First-principles data

CaFeO2 (P4/mmm) (on the lattice of CaCuO2) was studied in PW91+U, where its Fermi-level density of states equals 0.080 states/eV per atom, its spin polarization near the Fermi level equals 33.85 % and its maximum atom-resolved spin moment equals 3.697 μB.

La₂MnCoPb₂ (P-4m2, No. 115) was studied in PBEsol, where its Fermi-level density of states equals 0.959 states/eV per atom, its spin polarization near the Fermi level equals -5.38 % and its maximum atom-resolved spin moment equals 3.472 μB.

Within vdW-DF-cx, AuAgHg₂ (Pmm2, No. 25) is found to have a Fermi-level density of states of 0.334 states/eV per atom.

Within BLYP, NiS (Fm-3m) (+1% biaxial strain in the (001) plane, other dimensions held) is found to have a Fermi-level density of states of 0.805 states/eV per atom, a mean Fermi velocity ⟨vF⟩ of 6.029 10⁵ m/s, an E(ε) − E(0) of 2.037 meV atom⁻¹ and an average in-plane stress (tensile positive) of 2.419 GPa.

Within PBE, MgCdW2O6 (R3) is found to have a Fermi-level density of states of 0.543 states/eV per atom.

SnCl₃ (P-31m, No. 162) was studied in rev-vdW-DF2, where its Fermi-level density of states equals 1.144 states/eV per atom.

Within PBE, PtNiCu₂ (C2/m, No. 12) (+1.5% biaxial strain in the (010) plane) is found to have a Fermi-level density of states of 0.598 states/eV per atom, a mean Fermi velocity ⟨vF⟩ of 4.566 10⁵ m/s, an E(ε) − E(0) of 5.607 meV atom⁻¹ and an average in-plane stress (tensile positive) of 4.541 GPa.

Within PBE, ordered PtGe₀.₅Si₀.₅ (Pmn2₁, No. 31) (-1% biaxial strain in the (010) plane) is found to have a Fermi-level density of states of 0.229 states/eV per atom.

Within PBE, Ba₂TiNbO₆ (P4/mmm, No. 123) is found to have a Fermi-level density of states of 0.213 states/eV per atom.

Within PW91, TiS₂ (P4₂/nmc, No. 137) (at 4 GPa) is found to have a Fermi-level density of states of 0.025 states/eV per atom.

Within r²SCAN, Pb2HgH6 (I4/mmm) is found to have a Fermi-level density of states of 0.119 states/eV per atom.

ScZn₃Ag₄ (Im-3m, No. 229) was studied in PBEsol, where its Fermi-level density of states equals 0.507 states/eV per atom.

LaVSe₄ (P-6m2, No. 187) was studied in optB88-vdW (remark: doubtful), where its Fermi-level density of states equals 0.635 states/eV per atom.

ordered Sn₀.₅Ge₀.₅ (I-4m2, No. 119) (+2% uniaxial strain along [110]) was studied in PBEsol, where its Fermi-level density of states equals 0.444 states/eV per atom, its mean Fermi velocity ⟨vF⟩ equals 12.69 10⁵ m/s, its E(ε) − E(0) equals 3.238 meV atom⁻¹ and its uniaxial stress (+ tensile, − compressive) equals 2.180 GPa.

Within LDA, hcp Sn is found to have a Fermi-level density of states of 0.508 states/eV per atom and a mean Fermi velocity ⟨vF⟩ of 12.49 10⁵ m/s.

Within RPBE, Li₂PdIn (F-43m, No. 216) (-1% uniaxial strain along [111]) is found to have a Fermi-level density of states of 0.390 states/eV per atom, a mean Fermi velocity ⟨vF⟩ of 8.630 10⁵ m/s, an E(ε) − E(0) of 0.452 meV atom⁻¹ and a uniaxial stress (+ tensile, − compressive) of -0.891 GPa.